Calculations on the reaction Ir(C2H4)2(Cp)* → Ir(C2H4)(Cp)* + C2H4* on Ir(100) with rev-vdW-DF2 (remark: this method missed its lab check) yield an activation barrier from the adsorbed reactant of 1.48 eV and an energy of the transition state relative to the gas-phase reactant of -0.12 eV.